AlHCp adsorbed on Al/Ru-terminated RuAl(110) by rev-vdW-DF2 (remark: an adsorbate's ring lies on the surface, and has nearly left its metal; some starts fell apart, so it may be short-lived) → net charge of the adsorbed species by Bader analysis 0.22 e, adsorption-induced work function change at a coverage of one adsorbate per 1.01 nm² -0.76 eV, ω_max of the adsorbate (harmonic) 3083 1/cm